The O-vacancy pair (O_i–Va_Nb) in cubic Nb (Im-3m) was studied in PBEsol + defect scattering theory, where its Δρ0/c in the dilute limit equals 7.22 μΩ cm per at.%. Within LAK + defect scattering theory, the N-vacancy pair (N_i–Va_Al) in cubic IrAl (Pm-3m) (remark: not checked against measurements; only metastable, as the same atoms are lower as a pair) is found to have a Δρ0/c in the dilute limit of 41.3 μΩ cm per at.%. Within LAK + defect scattering theory, Cl at a vacancy of Si near Si on Pd's site in orthorhombic PdSi (Pnma) (remark: not checked against measurements; less reliable, as a host atom has left its site) is found to have a direction-averaged residual resistivity per atomic percent in the dilute limit of 48.0 μΩ cm per at.%. The N-vacancy pair (N_i–Va_Al) in cubic PtAl (P213) was studied in LAK + defect scattering theory (remark: not checked against measurements; only the initial slope, as a whole at.% may add far less; spin-orbit coupling would change it; only metastable, as the same atoms are lower as a pair; another form has nearly the same energy), where its Δρ0/c in the dilute limit equals 137 μΩ cm per at.%.